{"compound": "BePbSSe", "space_group": "R3m, rhombohedral", "method": "DFT (r2SCAN)", "remark": "doubtful: it includes the strain energy of another functional's geometry", "E_f [eV/atom]": -0.6}